Computed values

1. tetragonal AlNiV2 in P4/mmm: r²SCAN ⟨ε2^inter⟩ (800–2500 nm) 32
2. tetragonal Al2NiPt in P4/mmm: r²SCAN ⟨ε2^inter⟩ (800–2500 nm) 10
3. tetragonal Rh2ScY in P4/mmm: r²SCAN ⟨ε2^inter⟩ (800–2500 nm) 35
4. tetragonal MnV5W4 in P4/mmm: r²SCAN ⟨ε2^inter⟩ (800–2500 nm) 43
5. LaNiCu2 in P-1: r²SCAN ⟨ε2^inter⟩ (800–2500 nm) 36
6. monoclinic CuIn2Pd8 in C2/m: r²SCAN ⟨ε2^inter⟩ (800–2500 nm) 42
7. orthorhombic Ir2NiPt in Pmm2: r²SCAN ⟨ε2^inter⟩ (800–2500 nm) 100
8. hexagonal PdTlY in P-62m: r²SCAN ⟨ε2^inter⟩ (800–2500 nm) 29
9. trigonal AlCr8Ta3 in P3m1: r²SCAN ⟨ε2^inter⟩ (800–2500 nm) 52
10. tetragonal Al2MgTi in P4/mmm: r²SCAN ⟨ε2^inter⟩ (800–2500 nm) 37
11. orthorhombic Re4Si2Th in Pnnm: r²SCAN ⟨ε2^inter⟩ (800–2500 nm) 23
12. monoclinic SSc4Se2Si in P2/m: r²SCAN ⟨ε2^inter⟩ (800–2500 nm) 8.2
13. orthorhombic La2PdSn3 in Pmm2: r²SCAN ⟨ε2^inter⟩ (800–2500 nm) 31
14. tetragonal SnTa2Ti in P4/mmm: r²SCAN ⟨ε2^inter⟩ (800–2500 nm) 40
15. tetragonal Ba2Pd4Sb3Sr in P-4m2: r2SCAN+rVV10 ⟨ε2^inter⟩ (800–2500 nm) 19
16. tetragonal Ni2SbTi2 in P4/mbm: r²SCAN ⟨ε2^inter⟩ (800–2500 nm) 42
17. tetragonal CrFe2 in I4/mmm: r²SCAN ⟨ε2^inter⟩ (800–2500 nm) 36
18. tetragonal CaCo4Ge4Sn2 in I-42m: r²SCAN ⟨ε2^inter⟩ (800–2500 nm) 12
19. tetragonal AlGa2Y in P4/mmm: r²SCAN ⟨ε2^inter⟩ (800–2500 nm) 21
20. monoclinic C4Hf2NbSc in P2/m: r²SCAN ⟨ε2^inter⟩ (800–2500 nm) 24
21. trigonal As2C2HfV3 in P3m1: r²SCAN ⟨ε2^inter⟩ (800–2500 nm) 42
22. HfZnGe in I4/mmm: r²SCAN ⟨ε2^inter⟩ (800–2500 nm) 23
23. LiTh2Si2 in P4/mbm: r²SCAN ⟨ε2^inter⟩ (800–2500 nm) 27
24. tetragonal InZn3Zr12 in P4/mmm: r²SCAN ⟨ε2^inter⟩ (800–2500 nm) 51